Calculations on iPrOH adsorbed on fluorinated α-Al2O3(0001), with 15.3 bridging F per nm² (coverage 0.73 per nm², intact) with r²SCAN+rVV10 yield a minimum non-bonding separation of adsorbate O from surface Al of 3.14 angstrom.